Simulation summary

When Mn2WO5 in P2_1/c is calculated with r2SCAN+U, the largest atomic magnetic moment is 4.14 μB, the μ_0M_s is 0.00 T and the E(lowest non-FM order) − E(FM) is -18 meV per magnetic atom.

When CaBi2ZrS6 in R-3m is calculated with r2SCAN, the mass density is 4.81 g/cm3, the energy above the lowest-energy combination of other phases is 137 meV/atom and the E_coh is 4.12 eV atom⁻¹.

When Ca3Ru in P-3m1 is calculated with r2SCAN, the mass density is 2.57 g/cm3, the energy above the lowest-energy combination of other phases is 36 meV/atom, the E_coh is 3.10 eV atom⁻¹ and the N(EF) is 0.94 per eV per atom.

We ran r2SCAN on MnCoP in Pnma and found that its elastic shear modulus is 114 GPa and its elastic modulus (E) is 281 GPa.

When HoCoFeCl7 in C2/m is calculated with r2SCAN+U+rVV10 (remark: 4f levels left out), the calculated band gap is 2.39 eV.

We ran r2SCAN on Sc3Si5 in Fdd2 (non-spin-polarized) and found that its volume per atom is 17.0 Å3/atom.

When Mg2Mn2VO5 in Immm is calculated with r2SCAN+U, the largest atomic magnetic moment is 4.19 μB, the μ_0M_s is 0.00 T and the E(lowest non-FM order) − E(FM) is -138.3 meV per magnetic atom.

When Zn2Fe6S11 in C2 is calculated with r2SCAN, the volume per atom is 20.7 Å3/atom.